Computed values

r2SCAN run on Mo1 Pd5 Si4 [P4/mmm, #123] finished: formation energy = -0.15 eV/atom
PBEsol run on Ca3Au2Hg2Sb4 [P-3m1] finished: formation energy = -0.60 eV/atom
HSE06 run on Ni1 Pd1 Si1 [P4/nmm, #129] (remark: doubtful: it includes the strain energy of another functional's geometry) finished: formation energy = -0.77 eV/atom
LDA run on Cu4CdSi2S7 [C2] (remark: doubtful: it includes the strain energy of another functional's geometry) finished: formation energy = -0.58 eV/atom
HSE06 run on As3 Cd2 Cs1 Mg2 [Pmmm, #47] finished: formation energy = -0.57 eV/atom
r2SCAN run on Bi3RuFe2O9 [P-3m1] finished: formation energy = -1.15 eV/atom
r2SCAN run on La2 O6 Sn1 Sr1 [R3, #146] finished: formation energy = -3.06 eV/atom
SOGGA run on B2 Ba2 Cd1 O6 [R-3m, #166] finished: formation energy = -2.48 eV/atom
r2SCAN run on 1T-GeS2 [P-3m1] (remark: doubtful: it includes the strain energy of another functional's geometry) finished: formation energy = -0.27 eV/atom [experiment: GeS2 (phase not stated): formation enthalpy = -125.4 kJ/mol, or -0.4332 eV/atom (298 K)]
PBEsol run on Fe2 O6 Sr1 [P-31m, #162] (remark: not the ground state) finished: formation energy = -1.58 eV/atom
MACE-MPA-0 (machine-learned potential) run on O9 Ru1 Sr3 Ti1 Zr1 [Amm2, #38] finished: formation energy = -2.85 eV/atom
HSE06 run on Co3 Ni5 [P4/mmm, #123] (remark: doubtful: it includes the strain energy of another functional's geometry) finished: formation energy = -0.07 eV/atom
HSE06 run on Hf1 S6 Sn1 Ti1 [P3m1, #156] (remark: doubtful: it includes the strain energy of another functional's geometry) finished: formation energy = -1.17 eV/atom
PBEsol+D3(BJ) run on As3 Br2 Na1 O4 [Amm2, #38] finished: formation energy = -1.19 eV/atom
revTPSS run on Hf4BC3 [Pm-3m] finished: formation energy = -0.95 eV/atom
HSE06 run on GdVO4 [P4/nbm] (remark: doubtful: it includes the strain energy of another functional's geometry) finished: formation energy = -3.05 eV/atom